Computed values

cesium sodium hexacyanocobaltate(III) (space group P21/c) by DFT (r2SCAN) → u_rms(N) along a at 298 K 0.198 Å, rms displacement u_rms of N along [010] at T = 298 K 0.198 Å, r.m.s. amplitude of thermal vibration of N along the c-axis at T = 298 K 0.197 Å
YAgHfS4 (space group Imma) by DFT (r2SCAN) → u_rms(Ag) along a at 298 K 0.127 Å, rms displacement u_rms of Ag along [010] at T = 298 K 0.140 Å, r.m.s. amplitude of thermal vibration of Ag along the c-axis at T = 298 K 0.128 Å, u_rms(Y) along a at 298 K 0.111 Å, rms displacement u_rms of Y along [010] at T = 298 K 0.100 Å, r.m.s. amplitude of thermal vibration of Y along the c-axis at T = 298 K 0.107 Å
NiSiF6 (space group R-3) by r2SCAN+U → r.m.s. amplitude of thermal vibration of Ni along the c-axis at T = 298 K 0.074 Å, root-mean-square displacement of nickel perpendicular to the c axis at 298 K 0.076 Å, r.m.s. amplitude of thermal vibration of Si along the c-axis at T = 298 K 0.068 Å, root-mean-square displacement of silicon perpendicular to the c axis at 298 K 0.072 Å, r.m.s. amplitude of thermal vibration of F along the c-axis at T = 298 K 0.097 Å, root-mean-square displacement of fluorine perpendicular to the c axis at 298 K 0.096 Å
BaRhSbO6 (space group P312) by DFT (r2SCAN) → r.m.s. amplitude of thermal vibration of O along the c-axis at T = 298 K 0.102 Å, root-mean-square displacement of oxygen perpendicular to the c axis at 298 K 0.097 Å
CaYAgSe3 (space group P21/m) by DFT (r2SCAN) → u_rms(Ag) along a at 298 K 0.159 Å, rms displacement u_rms of Ag along [010] at T = 298 K 0.125 Å, r.m.s. amplitude of thermal vibration of Ag along the c-axis at T = 298 K 0.125 Å, u_rms(Ca) along a at 298 K 0.113 Å, rms displacement u_rms of Ca along [010] at T = 298 K 0.106 Å, r.m.s. amplitude of thermal vibration of Ca along the c-axis at T = 298 K 0.145 Å
Ba4AgAuO6 (space group Cmcm) by DFT (r2SCAN) → u_rms(Ag) along a at 298 K 0.077 Å, rms displacement u_rms of Ag along [010] at T = 298 K 0.091 Å, r.m.s. amplitude of thermal vibration of Ag along the c-axis at T = 298 K 0.099 Å, u_rms(Ba) along a at 298 K 0.078 Å, rms displacement u_rms of Ba along [010] at T = 298 K 0.096 Å, r.m.s. amplitude of thermal vibration of Ba along the c-axis at T = 298 K 0.097 Å
morinite (NaCa2Al2(PO4)2(OH)F4·2H2O) by DFT (r2SCAN) → u_rms(F) along a at 298 K 0.103 Å, rms displacement u_rms of F along [010] at T = 298 K 0.088 Å, r.m.s. amplitude of thermal vibration of F along the c-axis at T = 298 K 0.095 Å
GeIrS (space group P21/c) by DFT (r2SCAN) → u_rms(Ge) along a at 298 K 0.062 Å, rms displacement u_rms of Ge along [010] at T = 298 K 0.059 Å, r.m.s. amplitude of thermal vibration of Ge along the c-axis at T = 298 K 0.059 Å, u_rms(Ir) along a at 298 K 0.054 Å, rms displacement u_rms of Ir along [010] at T = 298 K 0.051 Å, r.m.s. amplitude of thermal vibration of Ir along the c-axis at T = 298 K 0.053 Å
BaPb2IF5 (space group P4/nmm) by DFT (r2SCAN) → r.m.s. amplitude of thermal vibration of F along the c-axis at T = 298 K 0.137 Å, root-mean-square displacement of fluorine perpendicular to the c axis at 298 K 0.141 Å
BaGd2Se4 (space group Pnma) by r2SCAN+rVV10 → u_rms(Se) along a at 298 K 0.099 Å, rms displacement u_rms of Se along [010] at T = 298 K 0.091 Å, r.m.s. amplitude of thermal vibration of Se along the c-axis at T = 298 K 0.098 Å
Ga2Al3O8 (space group C2/m) by DFT (r2SCAN) → u_rms(Ga) along a at 298 K 0.057 Å, rms displacement u_rms of Ga along [010] at T = 298 K 0.064 Å, r.m.s. amplitude of thermal vibration of Ga along the c-axis at T = 298 K 0.067 Å, u_rms(Al) along a at 298 K 0.068 Å, rms displacement u_rms of Al along [010] at T = 298 K 0.060 Å, r.m.s. amplitude of thermal vibration of Al along the c-axis at T = 298 K 0.059 Å
BaLaCuSe3 (space group Pnma) by r2SCAN+rVV10 → u_rms(Cu) along a at 298 K 0.116 Å, rms displacement u_rms of Cu along [010] at T = 298 K 0.145 Å, r.m.s. amplitude of thermal vibration of Cu along the c-axis at T = 298 K 0.126 Å, u_rms(Se) along a at 298 K 0.099 Å, rms displacement u_rms of Se along [010] at T = 298 K 0.092 Å, r.m.s. amplitude of thermal vibration of Se along the c-axis at T = 298 K 0.100 Å
ordered TiGe0.25Si1.75 (space group I212121) by DFT (r2SCAN) → u_rms(Ti) along a at 298 K 0.060 Å, rms displacement u_rms of Ti along [010] at T = 298 K 0.054 Å, r.m.s. amplitude of thermal vibration of Ti along the c-axis at T = 298 K 0.054 Å, u_rms(Ge) along a at 298 K 0.072 Å, rms displacement u_rms of Ge along [010] at T = 298 K 0.063 Å, r.m.s. amplitude of thermal vibration of Ge along the c-axis at T = 298 K 0.067 Å
CuScSeS (space group C2/m) by DFT (r2SCAN) → u_rms(Se) along a at 298 K 0.081 Å, rms displacement u_rms of Se along [010] at T = 298 K 0.092 Å, r.m.s. amplitude of thermal vibration of Se along the c-axis at T = 298 K 0.086 Å, u_rms(S) along a at 298 K 0.086 Å, rms displacement u_rms of S along [010] at T = 298 K 0.078 Å, r.m.s. amplitude of thermal vibration of S along the c-axis at T = 298 K 0.092 Å
ordered Sb2Se1.5S1.5 (space group P21/m) by r2SCAN+rVV10 → u_rms(Sb) along a at 298 K 0.143 Å, rms displacement u_rms of Sb along [010] at T = 298 K 0.119 Å, r.m.s. amplitude of thermal vibration of Sb along the c-axis at T = 298 K 0.128 Å, u_rms(Se) along a at 298 K 0.117 Å, rms displacement u_rms of Se along [010] at T = 298 K 0.113 Å, r.m.s. amplitude of thermal vibration of Se along the c-axis at T = 298 K 0.123 Å
DyBi2O4Cl (space group P4/mmm) by DFT (r2SCAN) → r.m.s. amplitude of thermal vibration of Dy along the c-axis at T = 298 K 0.087 Å, root-mean-square displacement of dysprosium perpendicular to the c axis at 298 K 0.069 Å, r.m.s. amplitude of thermal vibration of Bi along the c-axis at T = 298 K 0.076 Å, root-mean-square displacement of bismuth perpendicular to the c axis at 298 K 0.074 Å, r.m.s. amplitude of thermal vibration of O along the c-axis at T = 298 K 0.094 Å, root-mean-square displacement of oxygen perpendicular to the c axis at 298 K 0.078 Å